Q: What does GFN1-xTB (tight binding) give for PbSnSi6 [R3m] (fixed SnGeSi6 cell)?
A: The frequency of the lowest Γ-point optical mode (negative values denote imaginary frequencies) is -33.12 cm-1.